| Compound | Symmetry | Case | Theory | Remark | Formation energy [eV] |
|---|---|---|---|---|---|
| BaSr | P63/mmc | neutral N at an interstitial site, 36-atom cell, Ba-rich growth conditions | GGA-PBEsol | - | -1.35 |
| Sc5Ga2Si | Fmmm | neutral Sc monovacancy (11-fold site), 32-atom cell, μi = μi(pure element) | OFR2 | doubtful: it includes the strain energy of another functional's geometry | 2.07 |
| TaMnFeSn | F-43m | neutral Fe antisite on the Sn site, 32-atom cell, μi = μi(pure element) | MACE-MPA-0+D3(BJ) (machine-learned potential) | doubtful: the cells may differ in a second way, such as a distortion that only some of them made, so their differences needn't come from the stated change | 0.88 |
| Sr6ZnBi2 | P31m | neutral Sr monovacancy (4-fold site), 27-atom cell, μi = μi(pure element) | HSE | doubtful: it includes the strain energy of another functional's geometry | 0.45 |
| Mg5Zn3 | P63/mcm | neutral He at an interstitial site, 32-atom cell, μi = μi(pure element) | r²SCAN | - | 1.26 |
| Mg4IrRhSn2 | P-6m2 | neutral Rh-on-Mg antisite (next to 1 Ir, 4 Mg, 3 Rh and 3 Sn), 32-atom cell, from the pure elements | r²SCAN+SOC | doubtful: it includes the strain energy of another functional's geometry | 0.44 |
| Cu2PdSn | Pmn21 | neutral Pd antisite on the Cu site (site 2 of 2), 32-atom cell, μi = μi(pure element) | HSE | doubtful: it includes the strain energy of another functional's geometry | -0.77 |
| TaPd9Zn2 | P4/mmm | neutral Zn monovacancy, 48-atom cell, μi = μi(pure element) | SevenNet-0 (machine-learned potential) | - | 2.21 |